Computed values

compound  symmetry  case  functional  remark  net magnetic moment μ [μB per atom]  measured
Cr1 O6 Sr2 Ti1  Fm-3m  -  LDA  -  0.20  -
B24 Gd3 La1  P4/mmm  -  PBE+U  -  0.76  -
Mo1 Te2  Pa-3  -  LDA (VWN)  -  0.61  -
Cu3Au-type Ni3Pt  -  -  optB86b-vdW  -  0.59  saturation moment per atom 0.415 μB (Cu3Au type, 0 K, ordered state)
MnP-type FeP  Pnma  +3% biaxial strain in the (010) plane  PBE  -  0.00  -
B1 Co2 Ni1  Pnma  (001) biaxial strain, ε∥ = +2.25%, ε⊥ = 0  optB88-vdW  -  0.61  -
Mn4 N4 Sn1  P-43m  -  PBE  doubtful  0.86  -
Al3 Co2 Sm1  P6/mmm  +0.5% biaxial strain parallel to (0001)  PBEsol  -  1.03  -